formula & system & functional & remark & core-level Mo 3d5/2 binding energy (from the Fermi level, calibrated to one measured line) [eV] & core-level Mo 3d5/2 binding-energy shift (relative to the substrate's own line) [eV] \\
\hline
uncovered (110) face of molybdenum & surface Mo atom (bonded to 10 Mo, and to N of the adsorbate; 0.1 Å above the adsorbate-free surface's top heavy atom; one of 2 alike) beside intact adsorbed imidazole, at a coverage of 0.89/nm² & RPBE ΔSCF on r²SCAN+rVV10 geometries & its lab check passed, but had no case like this & 227.81 & -0.08 \\